DFT results

1. Sr3YIn4 (space group P4/mmm): r2SCAN meta-GGA ⟨q<sub>Bader</sub>⟩(Sr) 1.27 e, ⟨q<sub>Bader</sub>⟩(Y) 1.46 e, ⟨q<sub>Bader</sub>⟩(In) -1.32 e